PET-OMat-S (machine-learned potential) gives Mn<sub>9</sub>SiGe<sub>2</sub> [P-3m1, no. 164] a bulk modulus B of 157 GPa.
PET-OMat-S (machine-learned potential) gives Al<sub>2</sub>NiPd<sub>6</sub> [Fmmm, no. 69] an E<sub>form</sub> of -0.6 eV per atom.
DFT (r2SCAN) predicts that FeAl<sub>2</sub>V [Fmmm, no. 69] has a net magnetic moment μ of 1.0 Bohr magnetons per atom.
DFT (LDA) gives the CdMgSe<sub>2</sub> (010) surface [Cm, no. 8] (4.3 Å film) an electron affinity χ of 3.7 eV.